DFT results

DFT-LDA run on orthorhombic BN2Sc (space group Pmmn, #59), lattice fixed to that of AlBN2 (remark: doubtful: the gap is so narrow that the bands may be inverted) finished: directional harmonic mean hole mass ⟨1/mh*⟩⁻¹ = 0.726 m0
DFT (PBEsol) run on monoclinic AgNaS4Sc2 (space group C2/m, #12), P = 1 GPa finished: directional harmonic mean hole mass ⟨1/mh*⟩⁻¹ = 0.489 m0
DFT (PBE) run on LuH3O3 (space group P63), -1.5% biaxial strain in the (11-20) plane finished: directional harmonic mean hole mass ⟨1/mh*⟩⁻¹ = 1.099 m0
WC run on tetragonal AlLa2O6Sc (space group P4/mmm, #123), P = 8 GPa (remark: doubtful) finished: directional harmonic mean hole mass ⟨1/mh*⟩⁻¹ = 1.128 m0